formula; symmetry; system; method; remark; result
180° domain wall on (11-20) in R3c LiNbO3; -; Y-type domain wall, biaxial strain of +1% (⊥ c); HSE06 on r2SCAN+rVV10 geometries; not checked against measurements; "computed VBM–CBM gap (of a single domain, on the supercell's k-mesh) 5.00 eV; computed VBM–CBM gap (with the walls, on the supercell's k-mesh) 4.50 eV; VBM shift relative to a single domain 0.07 eV; ΔEc relative to a single domain -0.43 eV"
low-density amorphous InGaZnO4 (5.53 g/cm³); -; "H atom (of a hydroxyl; nearest O at 0.962 and 2.29 Å; its O has Ga at 1.84 Å (which has 5 O), Zn at 1.95 Å (4 O)) at interstitial H (charge -1; as a hydroxyl; nearest metals Ga at 2.4 Å, Zn at 2.5 Å, Ga at 2.7 Å, In at 2.9 Å and Zn at 3.0 Å)"; LAK on r2SCAN geometries; "such values missed their lab check, which had only other elements; a learned potential made the glass; metals trap two of the electrons, and in HSE06 such forms are almost never as stable as charge +1; includes a lasting rearrangement of the glass"; "C_Q(²H) 0.309 MHz; quadrupole asymmetry parameter η 0.06"
bare (0001) surface of α-Al2O3; -; "O atom (bonded to C, and to Al of the surface; one of 2 alike) of intact adsorbed CoCp(CO)2, surface coverage 0.73 nm⁻²"; PBEsol ΔSCF on r2SCAN+rVV10 geometries; "not checked against measurements; less sure, as electrons probably drifted into a level that the hole pulls down"; core-level O 1s binding-energy shift (relative to O bonded to C in gaseous CoCp(CO)2) 0.74 eV
vacuum-separated ZrO2 (110) slab containing 4 cation planes and constructed from the nonpolar orthorhombic structure (space group Pbcn); -; indices in the a, b, c = 5.0, 5.6, 5.2 Å setting, adsorbate-free; one-shot HSE06 on r2SCAN+rVV10 orbitals and geometries; "not checked against measurements; the Pbcn crystal isn't quite a minimum; it may have no barrier to the lower form; only metastable; the k-mesh can miss a band edge"; "VBM depth below the mean vacuum level of the two faces 6.95 eV; χ (mean of both faces) 1.54 eV; computed VBM–CBM gap (counting any surface states) 5.41 eV"
amorphous Ga-Zn-O with Ga:Zn = 1:2; -; "O atom (neighbours Ga at 1.79 Å (which has 3 O), Zn at 1.94 Å (4 O), Zn at 1.96 Å (4 O); 3.13 Å from the defect) at an O vacancy (charge +1; the missing O was bonded to 1 Ga and 2 Zn; nearest metals Ga at 1.9 Å, Zn at 2.2 Å, Zn at 2.3 Å, Zn at 3.3 Å and Zn at 3.4 Å)"; r²SCAN; "a learned potential made the glass; this form is never the stable one in HSE06"; "spin-up minus spin-down s-electron count in the atomic PAW sphere 0.005 electrons; p-orbital spin population in the atom's PAW sphere 0.045 electrons"
an isolated pair of neutral Fe and Au atoms; -; lowest electronic state found, classical scattering by the repulsive part of the potential, by centre-of-mass energy; scalar-relativistic CCSD(T); not checked against measurements; elastic momentum-transfer cross section Qm at 100 eV 4.42 Å²
cobalt disilicide; Fm-3m; Au impurity, rich limits from the elemental reference phases or the onset of spontaneous vacancy formation, neglecting secondary compound phases; optB86b-vdW on r2SCAN geometries; "the same calculation in r2SCAN missed its lab check; this route is in doubt"; "activation energy for Si-vacancy-mediated diffusion at equilibrium under Co-rich conditions, referenced to the most stable site 1.98 eV; activation energy for Si-vacancy-mediated diffusion at equilibrium under Si-rich conditions, referenced to the most stable site 4.11 eV"
Ni1 Sb1 Zr1; Pnma; r2SCAN-optimized geometry with lattice parameters b < a < c; r2SCAN+SOC + Boltzmann transport with a constant relaxation time; the same calculation in r2SCAN missed its lab check on Hall coefficients for a constant mean free path; "ordinary Hall coefficient R0 at 295 K in a weak field parallel to a (negative for electron-like carriers) 6.56 ×10⁻¹⁰ m³/C; weak-field ordinary Hall coefficient at 295 K with the magnetic field along the b axis 2.87 ×10⁻¹⁰ m³/C; ordinary weak-field Hall coefficient at 295 K with the field along the c axis (negative for electron-like carriers) 3.71 ×10⁻¹⁰ m³/C; orientation-averaged normal Hall coefficient at 295 K (low field, negative for n-type conduction) 4.38 ×10⁻¹⁰ m³/C"
bare Ru(0001) vs. a-HfO2 (6.7 OH/nm²); -; "initial uptake of tetrakis(dimethylamido)hafnium after the inhibitor C6H6 (100 Pa; a full layer wherever it stays), precursor partial pressure 10 Pa"; transition-state theory on r2SCAN+rVV10 (no better than guessing on published processes); "this method missed its lab check on sticking probabilities; first steps on ideal surfaces, not a film's selectivity; one patch of a glass that a learned potential made; this approach missed its lab check on selectivity; uptake on Ru(0001) is rough"; "base-10 logarithm of the uptake rate on Ru(0001) relative to HfO2 at 150 °C -20.7; base-10 logarithm of the uptake rate on Ru(0001) relative to HfO2 at 250 °C -18.8"
Li13 Sn5; P-3m1; r2SCAN-relaxed structure; r2SCAN+SOC + Boltzmann transport with a constant mean free path; "the same calculation in r2SCAN missed its lab check; so anisotropic that a polycrystal's value can lie far from the mean"; "Hall carrier density at 295 K from the absolute value of the average Hall coefficient 1.53 ×10²² cm⁻³; Hall mobility per nm of mean free path at 295 K 1.58 cm²/Vs"
amorphous Si3N4 film surface with NH2 and NH site densities of 4.3 and 4.3 nm⁻², respectively; -; "HfCl4 adsorbed on a full inhibitor layer of CF3COOH (bound by CF3COOH + NH2* → C2O2F3* + NH3; 3.4 per nm²), in-plane cell area 1.16 nm²"; r2SCAN+rVV10; "not checked against measurements; one patch of a glass that a learned potential made; the slab has a lower form"; molecular adsorption energy (negative if bound) -1.09 eV
Al3V; I4/mmm; Cl on Al's site, the 2b Al site, D022 structure; r²SCAN; "not checked against measurements; it's magnetic in only some functionals"; "relative formation energy of Cl (most stable site = 0) under extreme Al-rich conditions, at which a native defect forms at no energy cost 2.35 eV; relative formation energy of Cl (most stable site = 0) under extreme V-rich conditions, at which a native defect forms at no energy cost 0.00 eV; ΔEf relative to the most stable Cl site (midpoint chemical potentials) 0.75 eV"
AlMe2Cl adsorbed on a free monolayer of MoS2; -; coverage 0.72 × 10¹⁴ cm⁻², molecular state; r2SCAN+rVV10; "not checked against measurements; counts from the monomer, though the vapour can be largely dimers"; adsorption energy, negative when adsorption is favourable -0.57 eV
second transition state of Ga-O bond breaking during aqueous etching of Ga2O3 with H3PO4 (modeled by the Ga(OH)2(H2O)-OGa(OH)2(H2O) cluster); -; "3 further explicit waters, etchant at 1 mol/L, a path on which the metal first binds the new group; at this point: Ga-O breaks"; B3LYP-D4/C-PCM; -; "Ga–O(leaving group) distance 3.084 Å; modulus of the imaginary frequency ωi 44 1/cm"
a-SiO2 surface, OH coverage 4.1 nm⁻²; -; reaction O-H* + SiH3(NSi2H6) → O-SiH3* + disilazane (first ligand exchange), in-plane supercell area 1.45 nm²; transition-state theory on HSE06-D3(BJ)//r2SCAN+rVV10; "r2SCAN+rVV10 missed its lab check on barriers; one patch of a glass that a learned potential made"; "log10 of the reaction rate per free site in s⁻¹ from the gas at 1 Torr and 100 °C 1.5; log10 of the reaction rate per free site in s⁻¹ from the gas at 1 Torr and 200 °C 1.0; log10 of the reaction rate per free site in s⁻¹ from the gas at 1 Torr and 300 °C 0.7; log10 of the reaction rate per free site in s⁻¹ from the gas at 1 Torr and 400 °C 0.5; log10 of the rate coefficient in s⁻¹ for crossing the barrier out of the adsorbed state at 100 °C 2.5; log10 of the rate coefficient in s⁻¹ for crossing the barrier out of the adsorbed state at 200 °C 4.3"
nickel monoaluminide; Pm-3m; (4 3 -1) facet, unreconstructed (110) vicinal; r2SCAN+rVV10 on rescaled PBEsol geometries; not checked against measurements; surface formation energy 2.24 J/m^2
amorphous As2Se3; -; reaction As-Se + H2O → As-OH + H-Se of one molecule with one As-Se bond, at one 2.4 Å bond picked for a low transition state and for a low product, with the attacked As bonded to 3 Se, and the leaving Se to 2 As at an angle of 86° to the bond; r2SCAN+rVV10; "this method missed its lab check on reaction energies; a learned potential made the glass; the molecule falls apart with next to no barrier"; reaction energy ΔE referenced to the isolated molecule and the bare glass, negative if favorable 0.30 eV
gas-phase ion-pair dissociation e⁻ + MoCl4 → MoCl3⁺ + Cl⁻ + e⁻; -; -; CCSD(T)//ωB97X-D3(BJ); not checked against measurements; thermodynamic energy threshold E_thr at 0 K 8.80 eV
diamond-cubic germanium; -; H(i)-H(i) pair, at the measured lattice, charge 0, Cs symmetry, local vibrational mode: the highest of 4, mainly a stretch of H-H; r²SCAN; the cell may be too small; "harmonic frequency 4049 1/cm; harmonic mode frequency ω (64-site supercell, Brillouin zone sampled at one point) 4033 1/cm; harmonic frequency with both H atoms of the defect replaced by D 2864 1/cm"
[SiO2(OH)2]²⁻(aq) + C2H2O4(aq) ⇌ [Si(C2O4)(OH)4]²⁻(aq); -; ligand, in any protonation state: oxalate; ωB97M-V/SMD//B3LYP-D4 with 12 explicit outer waters plus a DLPNO-CCSD(T) correction found without them; not checked against measurements, and ωB97M-V/SMD's mean absolute error on binding constants is 1.8 log units; log10(Keq) at T = 25 °C 8.4
SiClN(CH3)2* on Si-terminated PtSi(011) (setting with b < a < c); -; -; r2SCAN+rVV10//rev-vdW-DF2; the same calculation in rev-vdW-DF2 missed its lab check; formation energy relative to CH4(g), NH3(g), SiH4(g), HCl(g) and H2(g) -0.83 eV
surface reaction CCHCH(O)CHC_ads → CCHCHO_ads + CHC_ads over Ir(111); -; -; harmonic transition-state theory on optB88-vdW//rev-vdW-DF2; the same calculation in rev-vdW-DF2 missed its lab check on barriers; "log₁₀ of the forward rate constant kf (s⁻¹) at 200 °C 5.5; log₁₀ of the forward rate constant kf (s⁻¹) at 300 °C 7.0; log₁₀ of the forward rate constant kf (s⁻¹) at 400 °C 8.0; base-10 logarithm of the per-site reverse rate constant in s⁻¹ at 300 °C and unit coverages 5.8"
carbon; Fd-3m; Sc(C) center, best-case growth conditions for incorporation, μ_Sc = -1.45 eV and μ_C = 0.12 eV with the elemental standard states as zero; r2SCAN with HSE06 band edges; "not converged with the cell's size; an unsure finite-size correction; not checked against measurements"; charge-state +2 formation energy (EF at the VB maximum) 12.57 eV
NO/θ-CuAl2(001), Al-terminated surface; -; slab cell with a surface area of 1.46 nm²; optB88-vdW//rev-vdW-DF2; "not checked against measurements; the surface itself rearranges; lies above a mixture of thinner and denser layers in rev-vdW-DF2"; E_ads per adsorbate at 4.1 nm⁻² (average, negative = bound) -3.99 eV
β-gallium oxide; -; V(Ga)-N(O) pair, charge -1, spin 1/2, on the Ga site with 4 O at a mean 1.84 Å and the O site with 3 Ga at a mean 1.87 Å, about C1 symmetry, nucleus: O with 3 Ga at 1.89 to 1.94 Å, 2.62 Å from the atom with the most spin; HSE; this charge is never the stable one; "¹⁷O A-tensor eigenvalue of smallest magnitude -7.41 MHz; ¹⁷O HFC principal value Aii (second largest in magnitude) -7.57 MHz; ¹⁷O principal hyperfine coupling constant (largest in magnitude) -20.0 MHz; core-polarisation term of the isotropic ¹⁷O HFCC 3.00 MHz"
cubic BAs; F-43m; Ta on B's site; HSE; "spin-orbit coupling matters here, and is left out; less sure for a partly filled d or f shell"; "trap level Et − Ev (+1/0) 0.75 eV; trap depth Ec − Et (+1/0) 1.08 eV; trap level Et − Ev (0/-1) 1.26 eV; trap depth Ec − Et (0/-1) 0.57 eV"
Si30C10O55H30 model of organosilicate glass (SiCOH) with a methyl-to-silicon ratio of 1:3; -; reaction Si-O + HCl → Si-Cl + H-O of one molecule with one Si-O bond, scissile bond of 1.65 Å chosen to give a low-energy transition structure, attacked Si center bearing 3 O and 1 C, departing O 2-fold coordinated by Si with a bond angle of 122°; r2SCAN+rVV10; "this method missed its lab check on reaction energies; the glass is a bond-switching model"; "G(products) − G(reactants) at 25 °C with each gas at 1 bar 0.72 eV; G(products) − G(reactants) at 400 °C with each gas at 1 bar 1.26 eV; G(products) − G(reactants) at 900 °C with each gas at 1 bar 1.94 eV"
L12 NbRu3; Pm-3m; r2SCAN structure; r2SCAN + Boltzmann transport with a constant mean free path; not checked against measurements; "transverse orbital magnetoresistance Δρ/ρ at Bλ = 100 T nm (averaged over three axes) 0.96 %; transverse orbital magnetoresistance Δρ/ρ at Bλ = 1000 T nm (averaged over three axes) 21 %; longitudinal Lorentz-force magnetoresistance Δρ/ρ0 (three-axis mean, B × mean free path = 100 T nm) 0.48 %; longitudinal Lorentz-force magnetoresistance Δρ/ρ0 (three-axis mean, B × mean free path = 1000 T nm) 6.9 %"
amorphous In-Ga-O with In:Ga = 1:1; -; O atom (neighbours Ga at 1.90 Å (which has 4 O), Ga at 1.92 Å (5 O), In at 2.07 Å (5 O)), quenched structure 1, no defects; LAK ΔSCF on r2SCAN geometries; "not checked against measurements; a learned potential made the glass"; O 1s chemical shift in binding energy, referenced to the average of all O sites in the defect-free film -0.02 eV
gaseous SiMe2(SiH3); -; name: dimethyl(silyl)silicon; binary-encounter-Bethe (BEB) theory on Hartree-Fock orbitals with an ωB97M-V threshold; not checked against measurements; "total electron ionization cross section at 50 eV 13.7 Å²; total electron ionization cross section at 70 eV 13.9 Å²; total electron ionization cross section at 100 eV 13.1 Å²; total electron ionization cross section at 200 eV 9.83 Å²; total electron ionization cross section at 500 eV 5.52 Å²; total electron ionization cross section at 1000 eV 3.29 Å²"
the gas-phase dissociative electron attachment e⁻ + SiMe2F2 → SiMeF2 + CH3⁻; -; -; ωB97M-V//ωB97X-D3(BJ); not checked against measurements; thermodynamic energy threshold E_thr at 0 K 4.20 eV
3C-silicon carbide; -; Mo(C) center, charge state +2, off-center Mo, free-carrier scattering neglected, defect concentration 1×10²⁰ cm⁻³; HSE06 (partly with r2SCAN force constants) + T-matrix and Boltzmann transport; "the same calculation in r2SCAN missed its lab check on dopants that give free carriers; the defect's scattering is probably a little low; from a small supercell, whose images affect the defect strongly"; "⟨τph-def⁻¹⟩ at 2 THz 1.9 ns⁻¹; ⟨τph-def⁻¹⟩ at 3 THz 57 ns⁻¹; ⟨τph-def⁻¹⟩ at 4 THz 310 ns⁻¹; ⟨τph-def⁻¹⟩ at 6 THz 180 ns⁻¹; ⟨τph-def⁻¹⟩ at 8 THz 190 ns⁻¹; ⟨τph-def⁻¹⟩ at 12 THz 150 ns⁻¹"